Calculated properties

1. MgIn2Se4 [I-42m], (101) surface, 20.7 Å film: PBEsol VBM depth below vacuum 5.83 eV
2. HLiTe(110) surface [Pmc2_1, no. 26], thickness t = 7.4 Å: PBEsol+D3(BJ) VBM depth below vacuum 5.13 eV